First-principles data

Crystal	Symmetry	System	Method	Remark	Result
In3Sb2	P-3m1	(10-10) surface, 12.7 Å film	HSE06 hybrid DFT	-	calculated band gap 0.00 eV
Cu$_5$Pt$_3$	Cmmm	-	r²SCAN+SOC	-	average DOS within approximately ±0.4 eV of the Fermi level 0.651 states/eV per atom
TiSiSb	P4/nmm	-	PET-OMAD-S (machine-learned potential)	without LO-TO splitting	highest Γ-point phonon frequency 331 cm^-1
NiCoFe$_2$Pd	P4mm	-	optPBE-vdW	-	magnetic moment 1.61 μB/atom